HSE06 hybrid DFT predicts that a (001) film of FeF2 (about 10 Å thick, with Cl for the outermost F) (remark: doubtful: the result may owe much to the strain of another method's geometry) has an electron affinity of 3.66 eV. DFT-LDA predicts that Ni4La2Sb2CN (C2/m) (remark: doubtful: it includes the strain energy of another functional's geometry) has a formation energy of -0.57 eV/atom. optB88-vdW gives a neutral missing lanthanum atom (v(La)) in YLaBC2 (I4mm) (25-atom cell, from the pure elements) (remark: doubtful: it includes the strain energy of another functional's geometry) a formation energy of 3.11 eV. vdW-DF-cx+U+SOC gives thulium nickel phosphide (TmNi2P2) (I4/mmm) a magnetic moment of 0.23 μB/atom. rev-vdW-DF2 gives TeSe3O8 (Pm) an onset of strong absorption (10 per μm) of 3.701 eV, a reflectance at 589 nm of 17.39 %, a refractive index at 589 nm of 2.431, an extinction coefficient at 589 nm of 0.000, a refractive index at 193 nm of 1.715 and an extinction coefficient at 193 nm of 1.603. vdW-DF predicts that a (110)-oriented intermetallic MnFe2PdNi2 surface (P4mm) (7.4 Å film) has a work function of 4.17 eV. HSE06 hybrid DFT predicts that a (110)-oriented Hg3Cs2Ge2S8 surface (P-1) (8.0 Å film) has a computed band gap of 2.94 eV. DFT-LDA gives a (101)-oriented intermetallic Nb2Ni surface (I4/mcm) (11.4 Å film) a work function of 4.38 eV. WC gives MgZnS2 (Pmn21) a computed band gap of 2.53 eV. HSE06 hybrid DFT predicts that a neutral missing selenium atom (v(Se)) in a sheet of BSe (boron monoselenide) (36-atom cell, B-rich) (remark: doubtful: it includes the strain energy of another functional's geometry) has a formation energy of 4.11 eV. r2SCAN meta-GGA gives a film with its surfaces parallel to the (10-10) planes of intermetallic VAl5 (about 13 Å thick ({11-20} on the underlying hexagonal axes)) (remark: doubtful) a magnetic moment of 0.17 μB/atom. DFT (PBEsol) predicts that a neutral missing silicon atom (v(Si)) (next to 3 Mo, 5 Si and 2 Zr) in zirconium molybdenum silicide (Zr2MoSi6) (C222) (36-atom cell) has a density of states within about 0.4 eV of the Fermi level of 0.366 states/eV per atom.